DFT results

Q: What does r2SCAN+rVV10 give for a single W atom adsorbed on the Cu(100) surface at 1/4 ML O coverage (remark: a lower site may have been missed; the added element's arrangement is assumed)?
A: The nearest Cu neighbor distance in the transition-state geometry of the most favorable hop is 2.40 angstrom, the hTS of the easiest hop (zero at the clean surface's outermost atom) is 0.94 angstrom, the QTAIM (Bader) charge at the saddle point of the lowest-barrier hop is 0.47 e and the absolute Hirshfeld spin moment of the adatom at the saddle point of the easiest hop is 3.74 μB.